Calculated properties

* Hf(NH2)Cl4(ads) on HfN(100) with Hf/N termination: rev-vdW-DF2 (remark: this method missed its lab check; the program warned about an electronic state) formation energy ΔEf with respect to solid hafnium and gaseous HCl, NH3 and H2 -11.25 eV
* the reaction Ir(CO)3* → Ir(CO)2* + CO* on Si-terminated IrSi(011) (axes b < a < c): harmonic transition-state theory on RPBE//rev-vdW-DF2 200 °C forward rate constant, log10(k/s⁻¹) 7.8, 300 °C forward rate constant, log10(k/s⁻¹) 8.7, 400 °C forward rate constant, log10(k/s⁻¹) 9.4, log10 kb (s⁻¹ per site, unit coverages) at 300 °C 2.9
* hydroxylated monoclinic ZrO2 (-111) surface with a bridging OH density of 4.5 nm⁻², reaction SiMe2(NMe2)2 → SiMe2(NMe2)* + NMe2* (SiMe2(NMe2)2 = bis(dimethylamino)dimethylsilane), 1.33 nm² cell, gas at 10 Pa: transition-state theory on ωB97M-V//r2SCAN+rVV10 (remark: r2SCAN+rVV10 missed its lab check on sticking probabilities; a lower path may exist; includes a rearrangement of the surface; the product can fall back, so it assumes a further step that takes 1 s; with estimated vibrations) log10 of the site-normalised net rate (s⁻¹) at 150 °C, parallel reactions not considered -7.8, log10 of the site-normalised net rate (s⁻¹) at 250 °C, parallel reactions not considered -5.2, log10 of the site-normalised net rate (s⁻¹) at 350 °C, parallel reactions not considered -6.4, log10 of the site-normalised net rate (s⁻¹) at 450 °C, parallel reactions not considered -7.7
* CuAu-ordered GaAlAs2 in P-4m2, Sb on As's site, an ordered alloy, with the pure elements as reservoirs: DFT-HSE06 (remark: not checked against measurements) formation energy (EF = Eg/2) 0.80 eV, thermodynamically stable charge state at EF = E_VBM + Eg/2 0.00 e, defect formation energy at the valence band maximum (q = 0) 0.80 eV
* reaction Ru(EtCp)* → Ru* + (EtCp)* on Al-terminated RuAl(100): r2SCAN+rVV10//rev-vdW-DF2 (remark: the same calculation in rev-vdW-DF2 missed its lab check; no saddle, and the path may rise further) energy of the highest point on the proposed path relative to the adsorbed reactant 1.92 eV
* zinc-blende Ge0.5Si0.5 in F-43m, cubic, Al_Si, ordered model, charge -1, no free-carrier scattering, 1e20 defects/cm³, 300 K, relaxation-time approximation: HSE06 (partly with r2SCAN force constants) + T-matrix and Boltzmann transport (remark: the same calculation in r2SCAN missed its lab check on dopants that give free carriers; the change in the bonds probably reaches beyond the atoms calculated; the real, disordered material conducts heat much less well) frequency below which phonons carry 50% of the heat 1.9 THz, phonon mean free path ℓ at which the normalised accumulated κ is 50% 980 nm
* 4H-carborundum, V_C–V_C, on the quasi-cubic site of C and the quasi-cubic site of C, net spin 1 μB at charge -1 and 0 μB at charge -2: DFT-r2SCAN (remark: such values missed their lab check) PL band width W(0 K) for hole capture by the -2 state 0.34 eV
* ligand-dissociation step Ru(cyclo[C(CHCH3)CHCHCHCHCH])(CH2CHCHCH2)* ⟶ Ru(CH2CHCHCH2)* + cyclo[C(CHCH3)CHCHCHCHCH]* at the Ru(0001) surface: harmonic transition-state theory on RPBE//rev-vdW-DF2 (remark: the saddle has no imaginary mode on a rigid slab; the barrier may be too low, as DFT didn't follow the whole path) 200 °C forward rate constant, log10(k/s⁻¹) 9.2, 300 °C forward rate constant, log10(k/s⁻¹) 9.9, 400 °C forward rate constant, log10(k/s⁻¹) 10.4, log10 kb (s⁻¹ per site, unit coverages) at 300 °C 3.8
* baddeleyite-type hafnium(IV) oxide, W_Hf, charge +1, spin 1/2, about C1 symmetry, nucleus: Hf with 7 O at 2.03 to 2.24 Å, 3.3 Å from the atom with the most spin: PBEsol on HSE06 geometries N↑ − N↓ in the atom's Voronoi cell 0.002 electrons
* Re(0001) with 1.0 Br per nm² on its terrace, etch step *Re + *Br → ReBr(g) (the Re is an adatom, and takes Br from the terrace), 1.05 nm² cell: RPBE//r2SCAN+rVV10 (remark: not checked against measurements; the open-shell product is less sure) effective barrier including desorption, defined as the largest rise from any state to a later state 5.59 eV
* diamond cubic Si in Fd-3m, B on Si's site next to interstitial Co, charge 0, spin 1, about C3v symmetry, nucleus: Co with 1 B at 2.17 Å and 9 Si at 2.44 to 2.79 Å, part of the defect and with the most spin: PBEsol on HSE06 geometries N↑ − N↓ in the atom's Voronoi cell 1.287 electrons
* amorphous mixed oxide of indium, gallium and zinc in the atomic proportions 2:2:1, O atom (bonded to 1 In and 2 Ga at 1.85 to 2.08 Å), defect-free, quenched sample 4: LAK on r2SCAN geometries (remark: such values missed their lab check; a learned potential made the glass) ¹⁷O C_Q 2.44 MHz
* α-cristobalite SiO2(101) with single silanols (one OH per surface Si) at 4.9 per nm², reaction O-Sn(NMe2)3* → O-SnH(NMe2)2* + MeN=CH2 (β-hydride elimination; following O-H* + Sn(NMe2)4 → O-Sn(NMe2)3* + HNMe2; the grafted Sn is bonded to one O of the surface), 1.63 nm² cell: ωB97M-V//r2SCAN+rVV10 (remark: not checked against measurements; other bonds change too) reaction energy to the separated products 1.36 eV, reaction energy to the adsorbed products, before desorption 0.41 eV, ΔE_des of the gaseous product 0.95 eV
* SiF4 on Mo(110) with 14.3 preadsorbed Si atoms per nm², 1.12 nm² cell: RPBE//rev-vdW-DF2 (remark: the same calculation in rev-vdW-DF2 missed its lab check on clean surfaces) adsorption energy E_ads (negative = bound) 0.09 eV, adsorption energy penalty vs. the clean surface (positive = weaker binding) -0.04 eV
* a shorted capacitor of polar (Pca21) Hf0.5Zr0.5O2 (001) between Mo(110) electrodes, 8 cation planes thick, ordered alloy, bcc Mo strained to fit the film, abrupt single-domain model, polarization counted from cubic fluorite: PBEsol with a finer k-mesh on r2SCAN+rVV10 geometries (remark: the same calculation in HSE06 missed its lab check) n-type SBH (polarization away from the interface) 1.40 eV, electron Schottky barrier height with polarization pointing toward the interface 1.19 eV, depth of the valence-band maximum below the electrode Fermi level (P away from the interface) 2.64 eV, φBp at the interface where P points from the film into the electrode 2.85 eV
* gas-phase ion-pair formation e⁻ + NEtMe → CH3NCHCH3⁺ + H⁻ + e⁻, parent molecule: ethylmethylaminyl radical: ωB97M-V//ωB97X-D3(BJ) (remark: not checked against measurements) 0 K thermochemical threshold energy 9.18 eV
* amorphous In-Zn-O with In:Zn = 2:1, H atom (neighbours In at 1.83 Å (which has 5 O), In at 2.14 Å (4 O); nearest O at 2.46 and 2.69 Å) at an O vacancy holding two H (charge +2; as one H on metal and a hydroxyl; the missing O was bonded to 4 In; nearest metals In at 2.1 Å, In at 2.2 Å, In at 2.7 Å, In at 3.1 Å and In at 3.5 Å): HSE06 on r2SCAN geometries (remark: such values missed their lab check, which had only other elements; a learned potential made the glass) nuclear quadrupole coupling constant C_Q of ²H 0.054 MHz, quadrupolar asymmetry parameter ηQ 0.16
* reactant complex of the gas-phase reaction HfCp2Cl2 + Si(OH)(CH3)(OSiH3)2 → Hf(OSi(CH3)(OSiH3)2)CpCl2 + CpH, singlet; second reactant: a molecular model of a silanol beside a methyl; surface modeled: a low-k organosilicate: ωB97X-D3(BJ) S_rel (298 K, 1 bar, separated reactants as zero) -200.8 J/(mol K), net charge of the first reactant fragment from Hirshfeld population analysis 0.06 e
* gas-phase dissociative ionization e⁻ + Ti(NEt2) → Ti⁺ + NEt2 + 2 e⁻: ωB97M-V//ωB97X-D3(BJ) (remark: not checked against measurements; unsure, as CCSD(T) disagrees; a ground state's spin is unsure) 0 K thermochemical threshold energy 9.26 eV
* SiH2 adsorbed on the fluorinated α-Al2O3(0001) surface with a bridging F density of 15.3 nm⁻², coverage 0.73 per nm², intact: ωB97M-V//r2SCAN+rVV10 (remark: not checked against measurements; at best metastable, as a reacted form is lower in r2SCAN+rVV10) adsorption energy (negative if bound) -0.30 eV
* reaction cyclo[C(CH3)(O)CHCHCHCH]* → (MeCp)* + O* on Rh(111): harmonic transition-state theory on rev-vdW-DF2 (remark: this method missed its lab check on barriers) 200 °C forward rate constant, log10(k/s⁻¹) 8.3, 300 °C forward rate constant, log10(k/s⁻¹) 9.1, 400 °C forward rate constant, log10(k/s⁻¹) 9.7, log10 kb (s⁻¹ per site, unit coverages) at 300 °C 0.4
* 2H-WS2 (P63/mmc) with As on 2.08% of the S sites (7.7×10²⁰ cm⁻³), bulk layered crystal, periodic array of neutral dopants, at the undoped r2SCAN+rVV10 lattice, no spin-orbit coupling: TASK on r2SCAN+rVV10 geometries (remark: not checked against measurements) EV(doped) − EV(undoped) with the host cores aligned 0.090 eV, spectral weight PKm(k) of the valence band edge state 97 %, percentage contribution of arsenic to the valence band maximum (VBM) 2.1 %, ΔEC on doping (host-core aligned) 0.016 eV, fraction of spectral weight preserved at the conduction band edge 96 %, As-projected weight of the conduction-band edge 0.1 %
* bilayer of a-Al2O3 on top of a-InGaZnO4, In atom (bonded to 5 O at 2.14 to 2.22 Å; 0.6 Å into the amorphous Al2O3 from the interface) in a stack: r2SCAN ΔSCF on HSE06 geometries (remark: atoms' shifts narrowly missed their lab check; one small model of the interface; the band offset between the layers probably has the wrong sign) In 3d core-level shift with respect to the mean binding energy in the a-InGaZnO4 interior 0.14 eV
* amorphous InGaZnO4 (cooled at 270 K/ps), O atom (bonded to 2 In and 2 Ga; 3.79 Å from the defect) at an O vacancy (charge +2; the missing O was bonded to 3 In; nearest metals In at 2.3 Å, In at 2.5 Å, In at 2.7 Å, In at 3.2 Å and Ga at 3.5 Å): LAK on r2SCAN geometries (remark: such values missed their lab check; a learned potential made the glass) ¹⁷O C_Q 2.64 MHz
* AlH3–N(CH3)3 bond cleavage in adsorbed AlH3(N(CH3)3), leaving AlH3* and N(CH3)3*, on the Al/Sc-terminated (111) surface of Al3Sc: RPBE//rev-vdW-DF2 (remark: this method puts whole depositions too far uphill) surface reaction energy ΔE, each adsorbate in its own cell 0.14 eV
* monoclinic (P21/c) ZrO2 with Gd on 3.12% of the cation sites and Nb on 3.12% of the cation sites, stress-free, one quasi-random Zr30GdNbO64 cell: DFT-HSE06 (remark: not checked against measurements) tr(ε∞)/3 4.54
* pair of neutral Rb and Pb atoms in vacuum, lowest electronic state found, relative to the separate atoms: scalar-relativistic MP2 (remark: not checked against measurements; lacks spin-orbit coupling, which matters here) pair potential V(r) at r = 1.8 Å 14.81 eV, pair potential V(r) at r = 2 Å 7.509 eV, pair potential V(r) at r = 2.2 Å 3.760 eV, pair potential V(r) at r = 2.4 Å 1.511 eV, pair potential V(r) at r = 2.6 Å 0.125 eV, pair potential V(r) at r = 2.8 Å -0.658 eV
* first transition state in the aqueous cleavage of the Si-N bond of Si(SiH3)(NH2)2-NHSiH3 (a cluster model of silicon-rich nitride) by acid hydrolysis with H3O⁺, 3 further explicit waters, etchant at 1 mol/L, associative path; at this point: Si-O forms: B3LYP-D4/C-PCM silicon–nitrogen separation along the bond to the leaving group 1.711 angstrom, magnitude of the imaginary wavenumber 59 1/cm, forming Si–O bond distance 2.563 angstrom, bond angle between the attacking and departing groups 80 degrees
* gas-phase dissociative ionization e⁻ + In(OEt)3 → In(OEt)2 + OEt⁺ (rearranged) + 2 e⁻: r2SCAN-D4//ωB97X-D3(BJ) (remark: not checked against measurements) 0 K thermochemical threshold energy 9.06 eV
* gaseous ZnMe(OiPr), name: isopropoxo(methyl)zinc: r2SCAN-D4//ωB97X-D3(BJ) (remark: not checked against measurements) vertical ionisation energy (VIE) 8.97 eV, ionization energy (adiabatic) 8.61 eV
* the gas-phase dissociative electron attachment e⁻ + CoOCl → CoO⁻ + Cl: r2SCAN-D4//ωB97X-D3(BJ) (remark: not checked against measurements; a ground state's spin is unsure) 0 K thermochemical threshold energy 2.67 eV
* rutile TiO2 with 1 Be for Ti and 1 interstitial Be in 8 formula units, lowest arrangement found, stress-free, space group P1, the ideal rutile cell's axes a ≤ b, single domain at 0 K and fixed strain: DFT-PBEsol (remark: the same calculation in r2SCAN+rVV10 missed its lab check; the rutile cell is partly reconstructed; a very soft mode makes the permittivity uncertain along one axis; the cell is polar, so this may be a frozen ferroelectric's response; undoped rutile TiO2 comes out much too soft) orientationally averaged static dielectric constant 161, εa(0) 191, b-axis static dielectric constant 227, static dielectric tensor component εcc 65.3